First-principles data

Compound & Symmetry & Functional & Remark & Formation energy [eV per atom] \\
\hline
IrCo7 & P-6m2 & PET-OMat-S (machine-learned potential) & - & 0.0 \\
CuSr$_2$AsO$_6$ & Fm$\bar{3}$m, #225 & PBEsol & - & -1.9 \\
LuYSc$_2$O$_6$ (lutetium yttrium scandium oxide) & P4/mmm, #123 & PBE & - & -3.0 \\
ScAlO$_3$ (scandium aluminum oxide) & R3c, #161 & PBEsol & - & -3.3 \\
Si$_4$C$_3$Ge & P3m1, #156 & r2SCAN+rVV10+SOC & doubtful: it includes the strain energy of another functional's geometry & 0.0 \\
AlScSiO & R$\bar{3}$m, #166 & PBEsol & - & -1.5 \\
Sc2InAl2N5 & Immm & LDA & doubtful: it includes the strain energy of another functional's geometry & -1.7 \\
Ge3Si3N8 & C2 & PBE & doubtful & -0.4 \\